Simulation summary

| Crystal | Symmetry | Functional | Calculated band gap [eV] |
|---|---|---|---|
| hexagonal Sc5Ni | P6_3/mmc | PBEsol | 0.00 |
| IrNi3 | C2/m | rMS-RPBEl | 0.00 |